Relaxed structures from a DFT study of these cases:
- an O vacancy with added 2 F near the interface of orthorhombic HfO2(100) on amorphous SiO2
- an O vacancy near the interface of orthorhombic HfO2(100) on amorphous SiO2

They can include metastable forms and reference structures, such as a clean host or a free molecule. Learned potentials proposed many of the starting structures, and made any amorphous part.

A periodic cell (F2Hf50O173Si37, charge +2), relaxed in HSE06:
262
Lattice="11.2608 0 0 0.0512 11.2991 0 0 0 25.829" pbc="T T T"
O 9.632 7.967 -0.001
O 11.163 10.224 0.028
O 6.711 1.067 0.143
O 2.844 6.01 0.184
O 4.922 7.654 0.22
O 9.273 1.891 0.292
O 0.309 6.742 0.328
O 7.228 8.834 0.262
O 4.865 4.135 0.429
O 2.445 10.916 0.387
Hf 2.412 1.828 0.919
Hf 9.073 4.094 0.923
Hf 1.07 4.931 0.908
Hf 3.541 9.286 1.068
Hf 11.253 8.565 1.161
Hf 6.81 10.675 1.239
Hf 5.891 2.776 1.336
Hf 4.618 5.876 1.257
Hf 10.433 0.597 1.414
Hf 8.195 7.371 1.387
O 8.762 10.692 1.748
O 4.229 1.591 1.78
O 10.86 3.688 1.839
O 6.548 6.178 1.877
O 1.846 8.421 1.899
O 0.949 1.089 2.45
O 7.682 3.313 2.409
O 2.023 3.395 2.418
O 5.33 10.056 2.403
O 9.896 7.895 2.539
O 8.859 5.58 2.567
O 4.155 7.887 2.638
O 6.479 1.009 2.711
O 3.268 5.568 2.675
O 11.007 10.179 2.659
O 0.74 6.1 2.947
O 5.316 3.95 3.049
O 7.488 8.621 2.988
O 3.027 10.673 3.025
O 9.781 1.606 3.114
Hf 4.604 0.506 3.57
Hf 0.274 2.829 3.579
Hf 7.036 5.08 3.612
Hf 2.418 7.284 3.58
Hf 9.244 9.652 3.675
Hf 5.639 8.55 3.935
Hf 7.934 1.797 3.988
Hf 3.435 4.042 3.984
Hf 10.275 6.268 3.98
Hf 1.269 10.827 3.954
O 3.487 1.946 4.46
O 10.319 4.21 4.521
O 5.824 6.492 4.481
O 1.269 8.745 4.506
O 8.074 11.047 4.519
O 0.525 1.281 5.03
O 9.546 8.067 5.029
O 5.056 10.313 5.015
O 7.297 3.547 5.051
O 2.752 5.795 5.107
O 1.681 3.53 5.2
O 8.446 5.795 5.187
O 3.944 8.04 5.236
O 10.676 10.337 5.229
O 6.165 1.292 5.29
O 4.665 4.239 5.714
O 0.171 6.5 5.72
O 6.93 8.789 5.678
O 2.453 11.035 5.721
O 9.14 2.009 5.762
Hf 2.315 1.787 6.23
Hf 9.086 4.06 6.242
Hf 4.579 6.305 6.224
Hf 0.082 8.59 6.218
Hf 6.833 10.846 6.227
Hf 8.096 7.385 6.538
Hf 10.352 0.62 6.567
Hf 5.865 2.866 6.617
Hf 1.375 5.109 6.606
Hf 3.648 9.627 6.566
O 6.413 6.195 7.107
O 1.921 8.509 7.129
O 8.654 10.797 7.144
O 4.133 1.736 7.165
O 10.903 3.955 7.182
O 0.852 1.142 7.62
O 9.861 7.934 7.613
O 5.41 10.2 7.647
O 7.636 3.418 7.709
O 3.159 5.641 7.663
O 8.76 5.652 7.802
O 4.277 7.939 7.834
O 11.034 10.165 7.768
O 6.509 1.163 7.924
O 2 3.386 7.884
O 0.783 6.248 8.331
O 7.507 8.508 8.313
O 3.088 10.773 8.335
O 5.279 3.949 8.404
O 9.764 1.711 8.455
Hf 2.515 7.391 8.813
Hf 9.177 9.708 8.79
Hf 4.726 0.642 8.877
Hf 0.206 2.882 8.894
Hf 6.944 5.188 8.867
Hf 10.179 6.36 9.115
Hf 1.247 10.811 9.087
Hf 5.699 8.657 9.23
Hf 7.907 1.914 9.293
Hf 3.446 4.043 9.262
O 5.698 6.58 9.668
O 1.287 8.786 9.675
O 10.314 4.325 9.832
O 3.535 1.982 9.87
O 8.111 11.183 9.891
O 0.607 1.203 10.178
O 2.754 5.812 10.209
O 9.591 8.12 10.179
O 10.614 10.358 10.238
O 5.135 10.431 10.277
O 7.325 3.684 10.41
O 8.41 5.944 10.377
O 3.878 8.169 10.526
O 6.129 1.471 10.566
O 1.639 3.511 10.56
O 6.981 8.938 10.907
O 4.651 4.283 11.032
O 0.055 6.567 10.978
O 2.488 10.918 11.032
O 9.158 2.156 11.164
Hf 0.051 8.626 11.269
Hf 4.481 6.37 11.4
Hf 2.321 1.609 11.464
Hf 9.039 4.276 11.501
Hf 6.714 10.97 11.497
Hf 10.304 0.583 11.566
Hf 1.263 5.219 11.768
Hf 8.201 7.56 11.779
Hf 5.937 3.085 12.097
O 6.392 6.364 12.136
F 1.857 8.232 12.204
Hf 3.55 9.561 12.17
O 8.728 10.837 12.327
F 0.38 10.321 12.387
O 10.872 3.932 12.465
O 0.51 1.505 12.688
O 2.967 5.915 12.748
O 3.734 1.245 12.837
O 9.819 8.502 12.773
O 8.839 5.877 12.971
O 5.22 10.447 13.019
O 6.32 1.264 13.08
O 4.639 7.772 13.112
O 2.006 3.401 13.227
O 7.528 3.876 13.179
Si 0.416 2.933 13.439
Si 6.118 7.253 13.538
O 7.284 8.317 13.455
O 9.519 11.048 13.512
O 4.673 3.578 13.616
Si 4.952 0.629 13.732
O 0.76 5.854 13.666
O 2.711 9.926 13.941
Si 7.874 5.213 14.139
Si 9.98 9.451 14.088
Si 2.21 6.194 14.234
Si 3.266 3.644 14.372
O 6.536 6.071 14.594
O 0.207 9.181 14.601
O 11.105 2.771 14.881
O 2.324 7.582 14.998
Si 1.801 9.113 14.989
O 2.919 5.035 15.114
O 4.847 0.795 15.339
O 8.944 9.363 15.288
O 2.931 2.456 15.418
O 8.722 5.025 15.488
O 0.319 0.341 15.942
Si 11.019 1.82 16.187
Si 4.147 1.915 16.34
O 9.45 1.672 16.521
O 1.809 9.621 16.529
O 5.055 3.254 16.553
O 9.671 7.278 16.58
Si 9.422 5.707 16.801
Si 9.214 8.813 16.788
O 10.778 4.899 17.116
Si 0.579 10.503 17.104
O 7.477 3.123 17.33
O 0.568 2.569 17.356
O 10.466 9.665 17.367
O 7.826 8.982 17.608
O 3.7 1.413 17.811
Si 8.642 2.155 17.833
Si 6.029 3.629 17.795
Si 11.049 3.712 18.194
O 8.601 5.561 18.161
O 6.086 5.184 18.256
O 0.941 11.267 18.476
O 8.018 0.881 18.587
O 9.689 3.002 18.742
O 5.561 2.725 19.041
Si 7.35 5.777 19.127
Si 7.075 8.828 19.055
O 5.45 8.937 19.205
Si 4.246 1.834 19.308
O 0.67 4.206 19.412
O 7.358 7.324 19.539
O 1.182 6.812 19.661
Si 8.41 0.093 19.944
Si 0.323 10.885 19.926
O 0.507 9.303 20.015
O 7.715 9.964 20.008
O 10.035 11.209 19.975
O 4.678 0.506 20.09
O 3.287 2.658 20.336
O 3.021 8.616 20.329
Si 1.146 5.367 20.389
O 7.505 4.951 20.497
Si 1.484 8.154 20.518
Si 4.61 8.692 20.59
O 2.64 5.096 20.901
O 0.976 0.394 21.114
O 8.033 1.018 21.187
O 5.083 4.332 21.2
Si 3.567 3.89 21.389
O 5.111 7.36 21.359
Si 4.662 0.13 21.669
O 0.184 5.444 21.69
O 4.943 9.847 21.673
Si 6.566 4.572 21.753
O 1.027 7.89 22.053
O 3.261 0.477 22.334
Si 7.24 1.626 22.416
O 7.144 3.224 22.394
Si 1.683 0.644 22.523
O 5.788 0.938 22.491
Si 0.425 6.586 22.812
O 6.468 5.747 22.864
Si 5.428 6.986 22.897
O 3.352 3.646 22.983
O 1.365 2.111 23.13
O 1.257 10.861 23.644
O 4.065 6.662 23.685
O 10.323 6.744 23.656
O 6.141 8.208 23.718
O 8.098 1.324 23.766
O 1.58 6.213 23.864
Si 2.497 2.825 24.082
Si 2.789 6.945 24.659
O 3.308 1.73 24.932
Si 7.911 1.892 25.236
Si 10.124 6.417 25.238
O 2.619 8.47 25.166
Si 5.858 8.676 25.213
Si 1.151 11.058 25.221
O 1.867 3.558 25.451
O 10.619 4.763 25.484
O 7.42 3.392 25.598
O 5.193 10.098 25.617
O 0.591 1.222 25.753
O 8.589 5.874 25.802

A periodic cell (F2Hf50O173Si37, charge +1, net moment 1 μB), relaxed in HSE06:
262
Lattice="11.2608 0 0 0.0512 11.2991 0 0 0 25.829" pbc="T T T"
O 9.638 7.966 0.02
O 11.159 10.213 0.041
O 6.701 1.075 0.148
O 2.874 6 0.166
O 4.945 7.626 0.226
O 9.261 1.901 0.297
O 0.332 6.754 0.335
O 7.236 8.838 0.274
O 4.862 4.138 0.427
O 2.438 10.901 0.395
Hf 2.392 1.823 0.944
Hf 9.067 4.108 0.946
Hf 1.085 4.941 0.929
Hf 3.544 9.27 1.063
Hf 11.24 8.565 1.194
Hf 4.612 5.861 1.294
Hf 6.791 10.679 1.25
Hf 10.413 0.599 1.427
Hf 5.874 2.784 1.351
Hf 8.186 7.373 1.407
O 4.211 1.603 1.8
O 10.857 3.699 1.845
O 8.741 10.699 1.759
O 6.544 6.184 1.891
O 1.846 8.426 1.894
O 7.657 3.323 2.422
O 2.004 3.389 2.43
O 5.306 10.057 2.407
O 0.926 1.089 2.452
O 8.843 5.586 2.584
O 4.144 7.877 2.646
O 9.873 7.903 2.562
O 6.454 1.013 2.719
O 3.202 5.568 2.665
O 10.983 10.185 2.672
O 5.279 4 3.036
O 0.709 6.123 2.959
O 7.465 8.625 3.004
O 3.007 10.687 3.044
O 9.754 1.617 3.111
Hf 4.581 0.512 3.595
Hf 0.246 2.835 3.598
Hf 7.017 5.093 3.639
Hf 2.399 7.295 3.6
Hf 9.219 9.658 3.702
Hf 7.906 1.804 4.005
Hf 3.403 4.056 4.006
Hf 10.252 6.276 4.01
Hf 5.616 8.555 3.96
Hf 1.248 10.831 3.973
O 3.475 1.963 4.475
O 10.284 4.219 4.521
O 5.797 6.501 4.501
O 1.234 8.746 4.512
O 8.046 11.053 4.535
O 0.499 1.282 5.02
O 5.031 10.318 5.034
O 7.258 3.553 5.054
O 2.724 5.805 5.117
O 9.51 8.074 5.054
O 1.653 3.537 5.209
O 8.416 5.804 5.218
O 3.909 8.053 5.247
O 10.652 10.335 5.239
O 6.132 1.298 5.303
O 9.109 2.02 5.749
O 4.635 4.251 5.725
O 0.149 6.511 5.733
O 6.894 8.793 5.703
O 2.439 11.041 5.73
Hf 0.048 8.594 6.244
Hf 2.281 1.792 6.252
Hf 9.053 4.064 6.267
Hf 4.535 6.322 6.26
Hf 6.796 10.855 6.259
Hf 10.304 0.623 6.577
Hf 5.816 2.871 6.641
Hf 1.338 5.114 6.639
Hf 8.053 7.392 6.583
Hf 3.623 9.636 6.605
O 6.37 6.208 7.144
O 1.894 8.535 7.143
O 4.091 1.744 7.204
O 10.877 3.953 7.158
O 8.61 10.79 7.155
O 0.809 1.131 7.584
O 9.822 7.934 7.636
O 7.591 3.427 7.708
O 3.118 5.647 7.686
O 5.376 10.21 7.69
O 8.728 5.662 7.84
O 4.265 7.931 7.846
O 10.964 10.167 7.781
O 6.466 1.159 7.932
O 1.964 3.376 7.904
O 0.735 6.246 8.339
O 9.718 1.728 8.396
O 5.231 3.963 8.418
O 7.456 8.521 8.363
O 3.049 10.777 8.371
Hf 2.468 7.411 8.848
Hf 9.133 9.694 8.825
Hf 4.701 0.636 8.931
Hf 0.162 2.869 8.897
Hf 6.916 5.196 8.89
Hf 1.185 10.793 9.094
Hf 10.149 6.406 9.169
Hf 7.877 1.903 9.294
Hf 3.406 4.02 9.312
Hf 5.631 8.686 9.312
O 1.149 8.737 9.654
O 10.301 4.358 9.801
O 5.742 6.609 9.795
O 8.124 11.175 9.904
O 3.495 1.948 9.957
O 0.585 1.227 10.096
O 2.717 5.803 10.237
O 9.516 8.134 10.237
O 5.035 10.444 10.343
O 10.594 10.361 10.293
O 7.28 3.694 10.388
O 8.343 5.946 10.418
O 3.789 8.182 10.434
O 6.141 1.477 10.59
O 1.591 3.517 10.582
O 9.138 2.176 11.047
O 4.63 4.286 11.026
O 0.04 6.576 11.006
O 2.166 10.838 11.036
O 6.897 8.895 11.058
Hf 11.234 8.669 11.336
Hf 2.146 1.568 11.449
Hf 9.039 4.227 11.431
Hf 4.429 6.386 11.4
Hf 9.987 0.444 11.645
Hf 6.743 10.961 11.635
Hf 1.229 5.232 11.805
Hf 8.075 7.469 11.923
Hf 5.95 3.081 12.08
F 1.804 8.308 12.19
Hf 3.462 9.736 12.187
O 10.845 3.932 12.468
O 6.127 6.13 12.51
O 0.299 1.447 12.621
O 8.468 11.08 12.552
O 3.498 0.781 12.824
O 2.991 5.886 12.798
F 4.44 7.98 12.796
O 9.774 8.165 12.834
O 10.954 10.236 12.84
O 8.823 5.705 12.932
O 6.097 1.284 13.072
O 5.272 10.339 13.109
O 1.937 3.228 13.196
O 7.699 3.6 13.182
Si 0.317 2.851 13.4
O 4.533 3.336 13.533
Si 4.837 0.509 13.749
O 0.797 5.794 13.724
O 7.264 7.97 13.706
Si 6.247 6.799 14.04
Si 10.278 9.246 13.963
O 2.691 9.799 14.021
Si 8.166 4.863 14.172
Si 2.263 6.084 14.299
Si 3.174 3.464 14.351
O 0.313 8.689 14.717
O 11.081 2.696 14.87
O 6.889 5.555 14.869
O 4.981 7.059 15.044
O 2.881 4.838 15.121
O 2.468 7.416 15.133
Si 1.878 8.914 15.084
O 9.18 9.582 15.088
O 4.766 0.677 15.361
O 2.844 2.294 15.416
O 9.211 4.792 15.394
O 0.384 0.31 15.954
Si 11.05 1.78 16.199
Si 4.084 1.81 16.338
O 9.561 7.311 16.363
O 5.007 3.148 16.483
O 9.492 1.596 16.567
Si 9.226 8.893 16.577
O 1.835 9.542 16.584
Si 9.556 5.73 16.697
Si 0.604 10.453 17.1
O 7.458 3.068 17.233
O 0.569 2.627 17.327
O 10.941 5.108 17.256
O 10.473 9.627 17.326
O 7.81 9.089 17.376
Si 6.003 3.578 17.687
O 3.656 1.375 17.836
Si 8.662 2.189 17.816
O 8.559 5.522 17.927
O 6.05 5.143 18.109
Si 11.101 3.787 18.19
O 0.954 11.244 18.465
O 8.043 0.971 18.659
O 9.69 3.119 18.666
Si 7.092 8.863 18.844
Si 7.334 5.773 18.916
O 5.545 2.726 18.978
O 5.479 8.989 19.138
O 7.357 7.335 19.246
Si 4.244 1.833 19.301
O 0.717 4.171 19.461
O 1.271 6.803 19.681
O 7.796 9.92 19.842
Si 8.451 0.064 19.927
Si 0.363 10.87 19.924
O 0.565 9.289 20.015
O 10.078 11.209 19.973
O 4.698 0.516 20.087
O 7.486 5.02 20.334
O 3.306 2.649 20.356
Si 1.187 5.36 20.413
O 3.092 8.643 20.356
Si 1.557 8.155 20.53
Si 4.697 8.73 20.556
O 2.666 5.081 20.961
O 1.012 0.383 21.114
O 5.113 4.314 21.178
O 8.038 0.844 21.255
O 5.204 7.396 21.321
Si 3.603 3.871 21.414
Si 6.622 4.592 21.63
O 5.064 9.879 21.644
Si 4.698 0.149 21.667
O 0.197 5.471 21.692
O 1.08 7.9 22.062
O 7.27 3.236 22.199
O 3.284 0.409 22.347
Si 7.264 1.644 22.383
Si 1.711 0.625 22.532
O 5.77 1.044 22.477
O 6.535 5.743 22.774
Si 0.46 6.602 22.822
Si 5.487 6.98 22.86
O 3.412 3.617 23.009
O 1.412 2.102 23.125
O 4.114 6.646 23.639
O 10.363 6.764 23.674
O 6.183 8.181 23.728
O 1.252 10.86 23.655
O 8.078 1.394 23.765
O 1.623 6.205 23.854
Si 2.526 2.815 24.104
Si 2.847 6.929 24.638
O 3.313 1.712 24.961
O 2.679 8.456 25.141
Si 5.872 8.655 25.22
Si 1.143 11.052 25.234
Si 7.895 1.915 25.251
Si 10.141 6.425 25.255
O 1.874 3.553 25.462
O 10.628 4.775 25.502
O 7.407 3.411 25.618
O 5.199 10.078 25.611
O 0.58 1.217 25.757
O 8.596 5.88 25.812

A periodic cell (F2Hf50O173Si37, charge +1, net moment 1 μB), relaxed in HSE06:
262
Lattice="11.2608 0 0 0.0512 11.2991 0 0 0 25.829" pbc="T T T"
O 9.633 7.967 0.002
O 11.162 10.219 0.027
O 6.706 1.067 0.139
O 2.849 6.007 0.189
O 4.923 7.645 0.225
O 9.27 1.893 0.29
O 0.313 6.746 0.33
O 7.227 8.835 0.262
O 4.866 4.14 0.421
O 2.442 10.915 0.389
Hf 2.402 1.828 0.929
Hf 9.069 4.098 0.93
Hf 1.071 4.936 0.926
Hf 3.539 9.289 1.084
Hf 11.249 8.566 1.17
Hf 6.806 10.677 1.244
Hf 5.882 2.78 1.336
Hf 4.617 5.87 1.275
Hf 10.426 0.598 1.418
Hf 8.192 7.372 1.392
O 8.758 10.694 1.742
O 4.222 1.596 1.779
O 10.856 3.687 1.839
O 6.549 6.18 1.877
O 1.844 8.422 1.9
O 0.944 1.087 2.446
O 7.673 3.314 2.406
O 2.014 3.394 2.418
O 5.323 10.053 2.4
O 9.891 7.895 2.542
O 8.855 5.581 2.567
O 4.148 7.883 2.641
O 6.468 1.011 2.703
O 3.249 5.565 2.676
O 10.998 10.181 2.659
O 0.731 6.1 2.944
O 5.304 3.968 3.035
O 7.482 8.624 2.983
O 3.022 10.672 3.017
O 9.774 1.609 3.107
Hf 4.599 0.508 3.578
Hf 0.266 2.828 3.588
Hf 7.033 5.082 3.621
Hf 2.414 7.284 3.594
Hf 9.239 9.652 3.685
Hf 5.635 8.55 3.943
Hf 7.925 1.798 3.991
Hf 3.426 4.045 3.996
Hf 10.27 6.267 3.991
Hf 1.263 10.825 3.958
O 3.478 1.95 4.452
O 10.312 4.209 4.518
O 5.816 6.493 4.477
O 1.259 8.744 4.504
O 8.062 11.048 4.505
O 0.515 1.279 5.023
O 7.285 3.547 5.046
O 9.537 8.067 5.029
O 5.046 10.312 5.009
O 2.739 5.795 5.11
O 1.673 3.528 5.203
O 8.442 5.793 5.188
O 3.935 8.039 5.234
O 10.674 10.333 5.228
O 6.152 1.293 5.276
O 9.13 2.008 5.75
O 4.657 4.243 5.708
O 0.165 6.499 5.72
O 6.923 8.789 5.67
O 2.45 11.038 5.706
Hf 2.304 1.785 6.241
Hf 4.568 6.306 6.237
Hf 0.07 8.591 6.233
Hf 6.823 10.851 6.232
Hf 9.079 4.057 6.254
Hf 8.087 7.387 6.548
Hf 10.338 0.619 6.574
Hf 5.854 2.864 6.624
Hf 1.36 5.105 6.623
Hf 3.635 9.63 6.574
O 6.406 6.193 7.102
O 1.911 8.508 7.126
O 8.653 10.779 7.111
O 4.12 1.741 7.157
O 10.894 3.952 7.18
O 0.841 1.139 7.61
O 9.856 7.926 7.609
O 5.398 10.197 7.631
O 7.628 3.416 7.705
O 3.148 5.639 7.665
O 8.751 5.65 7.803
O 4.263 7.937 7.83
O 11.019 10.169 7.779
O 6.488 1.172 7.901
O 1.983 3.384 7.892
O 0.774 6.252 8.333
O 7.5 8.498 8.303
O 3.065 10.786 8.314
O 9.751 1.706 8.425
O 5.269 3.952 8.397
Hf 2.505 7.394 8.823
Hf 9.159 9.719 8.805
Hf 4.719 0.635 8.888
Hf 0.193 2.857 8.917
Hf 6.941 5.184 8.876
Hf 10.167 6.361 9.125
Hf 1.231 10.817 9.108
Hf 5.696 8.656 9.231
Hf 7.905 1.896 9.297
Hf 3.438 4.038 9.27
O 5.686 6.569 9.659
O 1.273 8.792 9.676
O 10.309 4.324 9.823
O 8.018 11.162 9.768
O 3.535 1.991 9.865
O 0.61 1.195 10.172
O 2.744 5.812 10.212
O 9.585 8.119 10.175
O 5.116 10.412 10.241
O 10.566 10.368 10.273
O 7.323 3.684 10.407
O 8.408 5.947 10.384
O 3.868 8.159 10.514
O 6.123 1.478 10.565
O 1.631 3.515 10.566
O 6.95 8.9 10.906
O 4.647 4.282 11.027
O 0.042 6.558 10.986
O 2.531 10.922 10.989
O 9.173 2.147 11.136
Hf 0.041 8.621 11.282
Hf 4.484 6.367 11.396
Hf 2.292 1.597 11.452
Hf 9.044 4.264 11.492
Hf 6.715 10.962 11.512
Hf 10.219 0.508 11.713
Hf 1.266 5.223 11.781
Hf 8.213 7.587 11.806
Hf 5.942 3.086 12.091
O 6.394 6.348 12.135
F 1.869 8.197 12.19
Hf 3.539 9.557 12.153
O 8.561 10.894 12.238
F 0.517 10.305 12.32
O 10.866 3.948 12.482
O 0.522 1.527 12.677
O 2.983 5.898 12.755
O 9.823 8.597 12.772
O 3.663 1.226 12.868
O 8.844 5.887 12.971
O 5.199 10.45 13.005
O 6.258 1.29 13.086
O 4.64 7.763 13.101
O 1.998 3.426 13.236
O 7.542 3.873 13.177
Si 0.416 2.935 13.44
Si 6.113 7.236 13.533
O 7.276 8.302 13.472
O 4.666 3.571 13.608
Si 4.906 0.626 13.726
O 0.776 5.877 13.678
O 9.959 11.18 13.716
O 2.729 9.905 13.942
Si 7.88 5.215 14.13
Si 10.044 9.567 14.097
Si 2.234 6.193 14.24
Si 3.263 3.643 14.366
O 6.532 6.054 14.593
O 0.244 9.115 14.609
O 11.113 2.771 14.889
O 2.384 7.569 15.018
Si 1.827 9.089 14.993
O 2.933 5.03 15.124
O 4.819 0.774 15.342
O 8.966 9.38 15.263
O 2.923 2.462 15.423
O 8.728 5.029 15.483
O 0.387 0.346 15.966
Si 11.041 1.809 16.185
Si 4.138 1.907 16.332
O 9.477 1.644 16.537
O 5.064 3.234 16.546
O 1.84 9.602 16.539
O 9.67 7.288 16.584
Si 9.429 5.716 16.789
Si 9.228 8.833 16.754
O 10.786 4.91 17.113
Si 0.614 10.49 17.106
O 7.488 3.11 17.32
O 0.574 2.573 17.361
O 10.486 9.669 17.359
O 7.84 9.004 17.591
O 3.694 1.418 17.813
Si 8.657 2.149 17.83
Si 6.039 3.615 17.781
Si 11.053 3.72 18.186
O 6.092 5.172 18.24
O 8.608 5.553 18.151
O 0.976 11.241 18.49
O 8.018 0.889 18.599
O 9.694 3.01 18.739
O 5.567 2.723 19.037
Si 7.088 8.835 19.031
Si 7.353 5.775 19.105
O 5.462 8.95 19.201
Si 4.247 1.837 19.302
O 0.67 4.217 19.41
O 7.356 7.325 19.506
O 1.199 6.819 19.67
Si 8.422 0.089 19.943
Si 0.335 10.882 19.931
O 0.504 9.3 20.049
O 7.734 9.957 20.002
O 10.048 11.218 19.963
O 4.676 0.507 20.087
O 3.293 2.659 20.339
O 3.034 8.63 20.335
Si 1.151 5.371 20.391
O 7.504 4.964 20.486
Si 1.499 8.158 20.532
Si 4.627 8.703 20.588
O 2.643 5.093 20.907
O 0.976 0.4 21.121
O 8.045 0.997 21.2
O 5.087 4.33 21.204
Si 3.57 3.887 21.395
O 5.121 7.369 21.358
Si 4.665 0.137 21.667
Si 6.572 4.578 21.744
O 0.188 5.449 21.692
O 4.963 9.857 21.672
O 1.054 7.884 22.068
O 3.263 0.471 22.336
Si 7.247 1.631 22.413
O 7.165 3.229 22.373
Si 1.687 0.646 22.53
O 5.786 0.96 22.482
Si 0.438 6.582 22.823
O 6.473 5.75 22.858
Si 5.431 6.988 22.898
O 3.355 3.643 22.988
O 1.369 2.115 23.132
O 1.257 10.863 23.647
O 4.066 6.659 23.679
O 10.334 6.746 23.661
O 6.14 8.208 23.723
O 8.095 1.331 23.767
O 1.589 6.2 23.872
Si 2.498 2.828 24.093
Si 2.797 6.942 24.666
O 3.304 1.728 24.936
Si 7.907 1.895 25.241
Si 10.127 6.419 25.245
O 2.626 8.468 25.166
Si 5.853 8.672 25.221
Si 1.149 11.056 25.226
O 1.866 3.56 25.458
O 10.621 4.767 25.491
O 7.417 3.395 25.596
O 5.189 10.094 25.619
O 0.585 1.221 25.751
O 8.589 5.875 25.801
